PBE gives GeAl2O4 (Fd-3m) a calculated minimum direct band gap of 2.414 eV.
PBE+D3 gives LiH (Fm-3m) a static εr of 13.2. Experiment gives LiH (Fm-3m) a static permittivity of 12.9 (298 K, lithium-7 isotope).
PBEsol predicts that Ni2Ge (dinickel germanide) (P6_3/mmc) has an average DOS within approximately ±0.2 eV of the Fermi level of 0.601 states/eV per atom.
PBE+D3 gives ordered CdSe0.5Te0.5 (P3m1) (-1.5% biaxial strain in the (0001) plane) a wavenumber of the lowest-lying optical phonon at the Brillouin zone centre (negative if imaginary) of 25.11 1/cm.